DFT results

monoclinic ZrO$_{2}$ in P2$_{1}$/c, Hf$_\text{Zr}$–H$_\text{i}$, charge -1, atom: Zr with 1 H at 2.00 Å and 7 O at 2.07 to 2.36 Å, 2.0 Å from the defect by PBEsol ΔSCF on r2SCAN geometries (remark: such values missed their lab check, which had only other elements) -> core-level Zr 3d binding-energy shift (relative to the perfect crystal) -0.52 eV